compound; symmetry; case; method; result
SrRhGa3; I4mm, No. 107; -; DFT (r2SCAN); ρ0λ along c 16.48 10⁻¹⁶ Ω m²
Zn2GeSiN4; I-42m; -2% uniaxial strain along [001]; optB86b-vdW; "strain energy Es 2.677 meV per atom; uniaxial stress (+ tensile, − compressive) -3.792 GPa"